Simulation summary

| Compound | Symmetry | System | Theory | Result |
|---|---|---|---|---|
| SnSiGe2 | P-4m2 | - | GGA-PBEsol | V/N 24.6 Å3/atom |
| WC-type niobium(III) nitride | P-6m2 | ε_biax = -3% in the (10-10) plane, all other strains zero | HSE | near-Fermi-level density of states (DOS, window half-width ≈ 0.2 eV) 0.046 states/eV per atom |
| LaBN2 | R-3m | -2.25% biaxial strain in the (10-10) plane | M08-HX | calculated band gap 5.33 eV |
| zinc-blende boron nitride | - | ε_[001] = +2.4%, uniaxial | AM05 | strain energy 7.432 meV/atom; uniaxial stress σ (positive in tension) 17.42 GPa |